Computed values

Compound, Symmetry, Theory, Volume [A^3/atom]
Ca6NAsBi2, Fm-3m, r2SCAN meta-GGA, 27.9
Ru6Rh4CuNi, P3m1, PET-OMat-S (machine-learned potential), 13.6